First-principles data

crystal & case & method & remark & initial-state O 1s binding energy relative to the average for oxygen in the defect-free film [eV] & ΔE_B(O 1s, initial state) with respect to the same site in the defect-free cell [eV] \\
\hline
InGaZnO4 in the amorphous phase & O atom (bonded to 1 In, 2 Ga and 1 Zn; 3.96 Å from the defect) at interstitial H (charge -1; as H on metal; nearest metals Ga at 1.6 Å, Ga at 2.1 Å, Zn at 3.3 Å, In at 3.3 Å and Ga at 3.3 Å) & DFT-r2SCAN & not checked against measurements; a learned potential made the glass; usually not the lowest form at this charge; without the cell's charged background, about 0.2 eV higher per unit of positive charge; with the core hole its sign may differ & -0.12 & 0.06 \\